When the gas-phase reaction Ti(tBu)4 → TiH(tBu)3 + Me2C=CH2 is calculated with r²SCAN-D4//PBE0-D3(BJ) (remark: not checked against measurements), the reaction enthalpy ΔHr at T = 298 K is 95.8 kJ/mol.

We ran transition-state theory on optB88-vdW//r²SCAN+rVV10 on HfCl4 adsorbed on a full inhibitor layer of butanethiol (bound by BuSH → C4H9S* + H*; 4.4 per nm²), less one molecule per cell, on adsorbate-free (010) face of NiSi (Miller indices referred to the Pnma cell with b shortest) (supercell area 1.13 nm², p_gas = 10 Pa) (remark: not checked against measurements; the reference layer relaxed to a lower form; the slab has a lower form; with estimated vibrations) and found that its log10 θeq of the intact molecule at 250 °C, neglecting reactions is -1.5.

We ran r²SCAN+rVV10 on zinc- and titanium-codoped wurtzite AlN, with 8.33% and 8.33% of cation sites occupied, respectively (film orientation (0001), +2% biaxial strain, Al40Zn4Ti4N48 simulation cell, one quasi-random structure) (remark: not checked against measurements) and found that its piezoelectrically stiffened longitudinal sound velocity along the c axis is 9.56 km s⁻¹.

When one CO molecule in a-SiO2 with OH:Si = 1:6 (Si36O75H6 cell) is calculated with rev-vdW-DF2 on r²SCAN+rVV10 geometries (remark: not checked against measurements; the glass is a bond-switching model), the E(host + gas) − E(host) − E(free gas) at the most stable site (median of 5 cells) is -0.26 eV.

When methoxo(methyl)bis(methylcyclopentadienyl)hafnium adsorbed on a full inhibitor layer of butanethiol (bound by BuSH + OH* → C4H9S* + H2O; 3.3 per nm²) on amorphous HfO2 with 6.7×10¹⁴ OH/cm² (1.19 nm² supercell) is calculated with ωB97M-V//r²SCAN+rVV10 (remark: not checked against measurements; one patch of a glass that a learned potential made), the adsorption energy for molecular (undissociated) adsorption, negative if favourable is -1.25 eV.

When the reaction BC* → B* + C* on Al-terminated θ-CuAl2(001) is calculated with optB88-vdW//rev-vdW-DF2 (remark: not checked against measurements), the reaction energy with each species adsorbed separately is 0.59 eV.

We ran RPBE on rescaled r²SCAN geometries on a free-standing 0.46 nm diameter [10-10] nanowire of WC (space group P-6m2) (8 atoms per repeat, as W4C4) (remark: this method missed its lab check on elements' work functions; partly reconstructed from the ideal cut; counted from a Fermi level inside its gap) and found that its WF is 4.89 eV.

When gadolinium-doped ZrO2 in the polar Pca2_1 phase, Gd on 6.25% of cation sites with compensating V_O on 1.56% of O sites ((001) layer under equibiaxial strain of 0%, one Zr30Gd2O63 special quasi-random cell, domain-wall-free switching through Pbcm with oxygen displaced across the cation layers) is calculated with r²SCAN+rVV10 (remark: this method missed its lab check; real films switch at far lower fields), the intrinsic coercive field from the maximum slope of the switching path, forward is 15.7 MV/cm and the backward-switching intrinsic Ec, from the steepest gradient of the energy–polarization path is 14.2 MV/cm.

We ran r2SCAN meta-GGA on a Si dangling bond (backed by three Si, a centre of the Pb family) near the interface of interface between SiO2 and Si(001) in model 2 (1.2 Å into the Si from interface 2, total charge 0, reaction: Si-H + H2O → Si-OH + H2) (remark: one path at one site in one model; not checked against measurements) and found that its ΔE = E_final − E_initial is -0.33 eV.

When e + RuCl2(CO)4 → Cl + RuCl(CO)4+ + 2e (dissociative ionization, gas phase) is calculated with ωB97M-V//ωB97X-D3(BJ) (remark: not checked against measurements), the thermochemical threshold at 0 K is 10.72 eV.

When Zr on In's site in ZnInGaO4 (space group R3m) is calculated with r2SCAN meta-GGA, the nearest-neighbour Zr–O distance, charge state +1 is 2.11 Å and the Zr off-site displacement, q = +1 is 0.25 Å.

When randomly placed interstitial O atoms in Al (space group Fm-3m) (5.8 per 100 lattice sites, atoms at rest, averaged over directions) is calculated with PBEsol + Kubo-Greenwood (remark: not checked against measurements), the electrical resistivity in the T → 0 limit is 16.6 uOhm cm and the concentration-normalised residual resistivity of the defects is 2.9 μΩ cm per % of sites.

When GaCl(OH2) → GaCl + H2O (gas phase) is calculated with r²SCAN-D4//ωB97X-D3(BJ) (remark: not checked against measurements), the ΔE_diss(0 K) is 0.32 eV.

We ran HSE06 on r²SCAN geometries on a Ga atom (bonded to 4 O at 1.83 to 1.86 Å) in Ga2O3 with an amorphous structure (quenched structure 1, no defects) (remark: such values missed their lab check; a learned potential made the glass) and found that its gallium-71 quadrupolar coupling C_Q is -17.6 MHz.

We ran transition-state theory on rev-vdW-DF2//r²SCAN+rVV10 (no better than guessing on published processes) on the initial uptake of bis(cyclopentadienyl)ruthenium after the inhibitor bis(dimethylamino)dimethylsilane (100 Pa; a layer with a one-molecule gap in each cell wherever it stays) on bare Ru(0001) versus amorphous SiO2 with 4.1 OH per nm² (precursor at 10 Pa) (remark: this method missed its lab check on sticking probabilities; first steps on ideal surfaces, not a film's selectivity; one patch of a glass that a learned potential made; the slab has a lower form; this approach missed its lab check on selectivity; uptake on Ru(0001) is rough; uptake on SiO2 may be too high) and found that its base-10 logarithm of the uptake rate on Ru(0001) relative to SiO2 at 150 °C is 25.8 and its base-10 logarithm of the uptake rate on Ru(0001) relative to SiO2 at 250 °C is 21.6.

When an ordered monolayer of the thiol C11H24S (R-SH → RS* + ½ H2, R = undecyl) on adsorbate-free Pt(111) surface (1-molecule cell, 5 molecules/nm²) is calculated with r²SCAN+rVV10 on rev-vdW-DF2 geometries (remark: this kind of calculation missed its lab check; such changes were mostly too negative), the WF shift vs. uncoated substrate is -2.37 eV.

We ran r2SCAN meta-GGA on a periodically ordered alloy containing 1 Sc_Al per 2 Al lattice sites in aluminum nitride (AlN) (space group P63mc) (wurtzite-derived AlScN2 cell in P3m1, no net charge, (0001) planes fully occupied by scandium, shear loading along [-12-10] on (10-10), relaxed so that only the applied shear stress remains) and found that its bond distance r_Al–N (bond with the largest elongation, shear strain 16.5%) is 2.049 Å, its bond distance r_Al–N (bond with the largest elongation, shear strain 17.5%) is 2.052 Å, its bond distance r_Al–N (bond with the largest elongation, shear strain 19.2%) is 2.057 Å and its bond distance r_Al–N (bond with the largest elongation, shear strain 21%) is 2.062 Å.

We ran PBE0-D3(BJ)//ωB97X-D3(BJ) on the dissociative attachment of a free electron to VO2Br (gas phase, products VO2⁻ and Br) (remark: not checked against measurements; the double hybrid and the other functionals disagree) and found that its thermochemical threshold at 0 K is 1.56 eV.

We ran r²SCAN+rVV10 on orthorhombic Pca2_1 Hf0.5Zr0.5O2:Y (6.25% of cation sites) with compensating vacancies on 1.56% and additional uncompensated vacancies on 3.12% of the O sites (0 GPa, Hf15Zr15Y2O61 quasirandom supercell, single configuration) and found that its O effective coordination number is 3.4 and its mean O bond length is 2.137 Å.

We ran transition-state theory on rev-vdW-DF2//r²SCAN+rVV10 on the reaction O-H* + MoF6 → O-MoF5* + HF at a full inhibitor layer of acetic acid (bound by AcOH + OH* → C2H3O2* + H2O; 3.4 per nm²) on amorphous SiO2 with 4.1×10¹⁴ OH/cm² (supercell area 1.45 nm², p_gas = 10 Pa) (remark: not checked against measurements; one patch of a glass that a learned potential made; the slab has a lower form; with estimated vibrations) and found that its lg(r_net / s⁻¹) per site, competing pathways excluded, T = 250 °C is -19.4, its lg(r_net / s⁻¹) per site, competing pathways excluded, T = 400 °C is -15.4 and its lg(r_net / s⁻¹) per site, competing pathways excluded, T = 550 °C is -12.8.

We ran ωB97X-D3(BJ) on gaseous ZnO⁻ (doublet, anion of: zinc monoxide) and found that its interatomic distance d(Zn-O) is 1.760 Å.

When Gd,Ga-codoped t-Hf0.5Zr0.5O2 (P42/nmc) with 3.12% Gd and 3.12% Ga on the cation sublattice and 1.56% of O sites vacant for charge compensation (0 GPa, Hf15Zr15GdGaO63 quasirandom supercell, single configuration) is calculated with r²SCAN+rVV10 (remark: the tetragonal cell is distorted, and is tetragonal only on average), the volumetric mass density is 8.194 g cm⁻³ and the effective polar phonon frequency ω_eff is 199 cm⁻¹.

We ran rev-vdW-DF2 on CH3NCH adsorbed on Mo(321) and found that its q_Bader(ads) is -1.00 e, its work function change upon adsorption at one adsorbate per 1.11 nm² is -0.55 eV and its highest harmonic wavenumber of the adsorbate is 2998 cm⁻¹.

When gaseous Si(OH)3(SiCl2(CH2CH2CH3)) is calculated with ωB97X-D3(BJ), the molecular dipole moment is 1.47 D.